the gas-phase reaction Mo(CO)5 + Si(OH)(CH3)(OSiH3)2 → MoH(OSi(CH3)(OSiH3)2)(CO)5, second reactant: a molecular model of a silanol beside a methyl; surface modeled: a low-k organosilicate
functional: ωB97M-V//ωB97X-D3(BJ)
remark: not checked against measurements; the product's new H bridges the metal and a ligand's carbon
reaction enthalpy at 298 K: 1.7 kJ/mol
Gibbs energy of reaction at 100 °C and 1 bar: 75.6 kJ/mol
Gibbs energy of reaction at 200 °C and 1 bar: 96.4 kJ/mol
Gibbs energy of reaction at 300 °C and 1 bar: 117.1 kJ/mol
Gibbs energy of reaction at 400 °C and 1 bar: 137.8 kJ/mol